Computed values

With HSE06 ΔSCF on r²SCAN geometries, we obtain for the vacancy–magnesium complex (V(Ga)–Mg(Zn)) in IGZO (P2/m) (Ga and Zn ordered in rows, charge -3, atom: O with 1 Ga at 1.79 Å, 1 Zn at 1.88 Å and 1 Mg at 1.99 Å, 2.0 Å from the defect) (remark: such values missed their lab check) a core-level O 1s binding-energy shift (relative to the same site in the perfect crystal) of -2.21 eV and a core-level O 1s binding-energy shift (relative to the mean over O's sites in the perfect crystal) of -1.94 eV. With r²SCAN+rVV10, we obtain for the reaction Si-O + HF → Si-F + H-O of one molecule with one Si-O bond in non-crystalline SiO₂ of normal mass density from a bond-switching simulation (lowest among the bonds of this kind examined) (remark: barely checked against measurements; the glass is a bond-switching model; probably about 0.2 eV too low, to judge by coupled cluster on molecules; the attacked bond doesn't fully break) a transition-state energy (relative to the free gas and the empty glass) of 0.11 eV. With RPBE on r²SCAN geometries, we obtain for the recoil ejection of SiH2 from the surface of H-passivated Si₀.₅Ge₀.₅(100)-2×1 (one H on every dimer atom) after an uptake of 0.8 HCl/nm² (SiH₂ with 2 Si-Si bonds to the surface given a translational kick straight out along the normal, its Si starting 1.84 Å under the highest atom, in a 1.22 nm² cell at 0 K) (remark: not checked against measurements) a frozen-atom removal energy (to take neutral SiH2 far away with every atom frozen) of 4.41 eV. Calculations on the reaction H* + H* → H2(g) (recombinative desorption) at neighbouring atoms of two dimers in one row (Si-H and Si-H) on otherwise clean Si(001)-2×1 with one Sb atom in the nearest top site of the same kind that isn't bonded to the site (2.36 nm² supercell) with HSE06-D3(BJ)//r²SCAN+rVV10 (remark: not checked against measurements; a bare dimer is flat rather than buckled in some state) yield a reaction energy (to the separated products) of 1.94 eV and a reaction energy (to the adsorbed products, before desorption) of 2.12 eV. Calculations on inward hopping of B at the Mo (110) facet (θ_B = 1.8 atoms/nm², lowest surface minimum → lowest subsurface minimum ≤ 2.15 Å deep) with r²SCAN+rVV10 on rescaled rev-vdW-DF2 geometries (remark: not checked against measurements) yield an overall barrier (without zero-point energy) of 1.24 eV. With ωB97M-V//ωB97X-D3(BJ), we obtain for gaseous Rh(OH)2 (name: dihydroxorhodium) a Rh 4d share of the orbital emptied by vertical ionization of 52 %, a Rh 5s share of the orbital emptied by vertical ionization of 26 %, a O 2p share of the orbital emptied by vertical ionization of 19 % and a root-mean-square radius of the orbital emptied by vertical ionization of 1.4 Å. Calculations on a free-standing (101) film of 8 cation layers cut from polar orthorhombic (Pca21) Hf0.5Zr0.5O2 (polar axis c, Hf and Zr in alternate planes, with 1 × (NH2⁻ added on the positive face and H⁺ added on the negative face) per 37 Å² cell) with r²SCAN on r²SCAN+rVV10 geometries (remark: not checked against measurements) yield a surface energy (mean of both faces, relative to the crystal and free NH3 at 0 K) of 1.41 J/m2, an energy relative to the bulk monoclinic (P21/c) phase and free NH3 at 0 K of 459.1 meV per cation, an energy of the crystal that it was cut from relative to the bulk monoclinic (P21/c) phase of 54.6 meV per cation and an energy change from the bare film (per pair of charges put on the faces, taking up NH3, negative if favorable) of -2.491 eV. With RPBE on rescaled r²SCAN geometries, we obtain for a free-standing 1.86 nm thick (111) film of Cu (Fm-3m) (9 atomic layers, with 9 H atoms/nm² adsorbed in an ordered layer on the top face) (remark: not checked against measurements) an adsorption energy per H atom (against ½ H2, negative if bound, without zero-point energy) of -0.04 eV. Calculations on the reaction Si2H6(g) → Si2H5* + H* (dissociative adsorption) at the two atoms of one dimer (bare Si and bare Si) on clean Si(001)-2x1, one P in the nearest non-bonded like site of the top layer (2.36 nm² supercell) with RPBE//r²SCAN+rVV10 (remark: r2SCAN+rVV10 missed its lab check on barriers) yield an activation barrier (from the adsorbed state) of 0.20 eV, a transition-state energy (relative to the separated reactants) of 0.32 eV, a reverse barrier of 2.01 eV and an overall barrier (largest rise from any state to a later one) of 0.32 eV. Calculations on an O atom (bonded to 3 In and 1 Ga at 2.13 to 2.38 Å) in amorphous In-Ga-Zn-O (In:Ga:Zn = 3:1:2) (non-defective cell, melt-quench realization 2) with LAK on r²SCAN geometries (remark: such values missed their lab check; a learned potential made the glass) yield a quadrupole coupling C_Q of ¹⁷O of 3.24 MHz. With scalar-relativistic r²SCAN, we obtain for an isolated system of one neutral sodium atom and one neutral tin atom (spin treatment: unrestricted, state: lowest found) an expectation value of S² (2 Å apart) of 3.75, an expectation value of S² (2.2 Å apart) of 3.75 and an expectation value of S² (2.4 Å apart) of 3.75. Calculations on t-phase (P42/nmc) HfO₂ with Sn dopants on 3.12% of cation sites and non-charge-compensating vacancies on 1.56% of O sites (fully relaxed, single Hf₃₁SnO₆₃ SQS) with r²SCAN+rVV10 yield a volume per cation site of 33.08 Å³. Calculations on a Zn atom (bonded to 4 O; 3.36 Å from the defect) at interstitial H (charge -1; as H on metal; nearest metals In at 1.8 Å, Zn at 1.9 Å, In at 2.3 Å, Ga at 2.5 Å and Zn at 3.4 Å) in amorphous In-Ga-Zn-O (In:Ga:Zn = 5:1:3) with r²SCAN (remark: such values missed their lab check; a learned potential made the glass; usually not the lowest form at this charge) yield a quadrupole coupling C_Q of ⁶⁷Zn of 14.5 MHz and a field-gradient asymmetry η of 0.86. With r²SCAN+rVV10, we obtain for methoxo(methyl)bis(methylcyclopentadienyl)hafnium adsorbed on a full inhibitor layer of acetic acid (bound by AcOH + OH* → C2H3O2* + H2O; 6.7 per nm²), less one molecule per cell, on amorphous HfO₂ film surface with an areal OH density of 6.7/nm² (surface cell area 1.19 nm²) (remark: not checked against measurements; one patch of a glass that a learned potential made) a molecular adsorption energy (negative if bound) of -0.75 eV. Calculations on Pdᵢ migration in 4H-silicon carbide (path: the lowest for long-range travel within one plane, charge 0) with GGA-PBEsol (remark: a rival form or path lies close; not checked against measurements) yield a lowest principal value of the saddle's elastic dipole less the ground state's orientation average (positive if it expands the crystal) of -9.4 eV, a middle principal value of the saddle's elastic dipole less the ground state's orientation average (positive if it expands the crystal) of 6.1 eV and a highest principal value of the saddle's elastic dipole less the ground state's orientation average (positive if it expands the crystal) of 14.1 eV. Calculations on the reaction Zr(OH)(g) → Zr(g) + OH(g) with CCSD(T)//ωB97X-D3(BJ) (remark: not checked against measurements; an atom's spin-orbit lowering may be too small) yield a bond dissociation energy at 0 K of 5.30 eV. With RPBE, we obtain for Os grown pseudomorphically on Rh(111) (remark: the same calculation in r2SCAN+rVV10 missed its lab check on wetting) an energy per atom to add monolayer 1 from the unstrained bulk metal (negative if it wets) of 0.46 eV, an energy per atom to add monolayer 2 from the unstrained bulk metal of -0.10 eV, an energy per atom to add monolayer 3 from the unstrained bulk metal of 0.02 eV, a change in surface energy from the first monolayer, against the bulk metal of 1.14 J/m², a binding energy per atom of the first monolayer against free atoms (positive if bound) of 7.14 eV and an energy per atom to bury the first monolayer under the substrate's top layer of -0.43 eV. Calculations on Nd-doped layered hexagonal AlN (16.7% of cation sites, layers held flat) (fully relaxed, single Al₄₀Nd₈N₄₈ SQS) with LDA (remark: not checked against measurements) yield an energy relative to the wurtzite phase of 255.7 meV per formula unit. Calculations on bulk InP (F-43m) in which Te substitutes for 6.25% of the P (N_Te = 1.2×10²¹ cm⁻³) (ordered doping with neutral centers, lattice parameters constrained to undoped r2SCAN+rVV10 values, excluding spin-orbit coupling) with TASK on r²SCAN geometries (remark: not checked against measurements) yield a band velocity relative to the undoped band's (corrected for the array's band folding, at the Fermi surface) of 1.02, a spectral weight kept by the unfolded band (at the Fermi surface) of 88 %, a share of the band on Te (at the Fermi surface) of 1.7 % and a share of the band on the replaced atom before doping (at the Fermi surface) of 2.9 %. Calculations on an aluminum self-interstitial in OsAl (Pm3̄m) with PBEsol + transition-state theory with r²SCAN vibrations (remark: the same calculation in r2SCAN missed its lab check on diffusion in compounds; a lower path may exist) yield a log10 of the defect's own diffusion coefficient in cm²/s at 300 °C of -6.2. Calculations on the gas-phase reaction Cu(nacnac)(C2Me2) → Cu(nacnac) + butyne (C2Me2: 2-butyne, butyne: 2-butyne, nacnac: N,N'-dimethyl-2,4-pentanediiminato) with a collision-limit estimate on CCSD(T)//PBE0-D3(BJ) (remark: not checked against measurements) yield a log10 of an upper bound on the high-pressure rate constant in s⁻¹ (200 °C) of 5.2, a log10 of an upper bound on the high-pressure rate constant in s⁻¹ (300 °C) of 7.6 and a log10 of an upper bound on the high-pressure rate constant in s⁻¹ (400 °C) of 9.2. With B2GP-PLYP-D3(BJ)//ωB97X-D3(BJ), we obtain for the gas-phase dissociative electron attachment e⁻ + GeHMeCl2 → GeHMeCl⁻ + Cl (remark: not checked against measurements) a thermochemical threshold energy at 0 K of 2.10 eV. With a mean-field microkinetic model on optB88-vdW//rev-vdW-DF2 (worse than guessing on published processes), we obtain for thermal ALD of WSi2 on Si-terminated tetragonal WSi2(112) from W(C6H6)2, then SiH4 (doses: 10 Pa for 2 s then 100 Pa for 10 s, with 5 s purges) (remark: this model missed its lab check; the model has no sink for the precursor's carbon, so any that stays limits growth; saturation is unsure, as dense layers rebuild the surface; no growth of WSi2, with solid SiC favoured; that may be false, as this functional puts deposition too far uphill; the lack of growth may be false, as a ligand can't leave in the model) a net Si growth per cycle (100 °C) of 0.00 atoms/nm², a net W growth per cycle (100 °C) of 0.00 atoms/nm², a net Si growth per cycle (200 °C) of 0.00 atoms/nm² and a net W growth per cycle (200 °C) of 0.00 atoms/nm². With rev-vdW-DF2, we obtain for In in place of one Co atom 4.0 Å below the ferromagnetic Co(0001) surface a height of In above the clean surface's top atoms of -3.90 Å, a displacement of In from the lattice site of 0.07 Å, a distance from In to the nearest Co of 2.55 Å, a Bader charge of In of 0.33 e, a change in the slab's magnetic moment of -3.0 μB and a largest displacement of a host atom of 0.17 Å. With scalar-relativistic r²SCAN, we obtain for an isolated system of one neutral oxygen atom and one neutral magnesium atom (lowest electronic state found, positive when Mg carries the partial positive charge) a dipole moment (1.3 Å apart) of 4.05 D, a dipole moment (1.4 Å apart) of 4.90 D and a dipole moment (1.5 Å apart) of 5.43 D. Calculations on the reaction [C6H5N]H* + Mo(NMe2)4 → [C6H5N]Mo(NMe2)3* + HNMe2 (Mo(NMe2)4 = tetrakis(dimethylamido)molybdenum) at a full inhibitor layer of aniline (bound by aniline → C6H6N* + ½ H2; 2.0 per nm²) on pristine W(110) (1.48 nm² supercell, gas pressure 10 Pa) with transition-state theory on r²SCAN+rVV10 (remark: not checked against measurements; with estimated vibrations) yield a log10 of the net rate per site in s⁻¹, ignoring competing reactions (150 °C) of -6.0, a log10 of the net rate per site in s⁻¹, ignoring competing reactions (250 °C) of -6.1 and a log10 of the net rate per site in s⁻¹, ignoring competing reactions (350 °C) of -6.0. Calculations on the reaction Hf(NMe2)4 → C8H23HfN4* + H* (by C-H scission; Hf(NMe2)4 = tetrakis(dimethylamido)hafnium) at a full inhibitor layer of iodoethane (bound by EtI → C2H4* + I* + ½ H2; 2.5 per nm²), less one molecule per cell, on bare Ru(0001) (1.57 nm² cell, gas at 10 Pa) with transition-state theory on optB88-vdW//r²SCAN+rVV10 (remark: not checked against measurements; assumes that the H is carried off; no path to this product was searched; the inhibitors move aside, over an unknown barrier; with estimated vibrations) yield a log10 of the net rate per site in s⁻¹, ignoring competing reactions (150 °C) of 1.6, a log10 of the net rate per site in s⁻¹, ignoring competing reactions (250 °C) of 0.0 and a log10 of the net rate per site in s⁻¹, ignoring competing reactions (350 °C) of -1.0. With r²SCAN-D4//ωB97X-D3(BJ), we obtain for gaseous Ru(OMe) (name: methoxoruthenium) (remark: not checked against measurements; not a one-electron transition, so may not be a spectrum's first strong band) a vertical electron affinity of 0.82 eV. Calculations on carbon trapped by the platinum vacancy in platinum dialuminide (Fm3̄m) (C coordinated by 8 Al) with r²SCAN yield a shortest C-Al distance of 2.42 Å and a distance of C from the nearest ideal Pt site (a vacated one) of 0.00 Å. With scalar-relativistic r²SCAN, we obtain for an isolated system of one neutral beryllium atom and one neutral phosphorus atom (lowest electronic state found, positive when P carries the partial positive charge) a dipole moment (0.7 Å apart) of 0.77 D, a dipole moment (0.8 Å apart) of 0.69 D, a dipole moment (0.9 Å apart) of 0.35 D, a dipole moment (1 Å apart) of -0.44 D, a dipole moment (1.1 Å apart) of -1.42 D and a dipole moment (1.2 Å apart) of -2.07 D. With r²SCAN ΔSCF, we obtain for an aluminum self-interstitial in alpha-alumina (R3̄c) (charge +1, atom: O with 5 Al at 1.93 to 2.20 Å, 1.9 Å from the defect) (remark: such values missed their lab check) a core-level O 1s binding-energy shift (relative to the perfect crystal) of 0.85 eV, an initial-state part of the O 1s shift (relative to the perfect crystal) of 1.12 eV and a final-state (screening) part of the O 1s shift (relative to the perfect crystal) of -0.27 eV. With r²SCAN+rVV10//rev-vdW-DF2, we obtain for the elementary step CHNH* → CH* + NH* over the Si termination of C49-TiSi₂(021) indexed with a < c < b (remark: the same calculation in rev-vdW-DF2 missed its lab check) an activation barrier from the adsorbed reactant of 0.70 eV.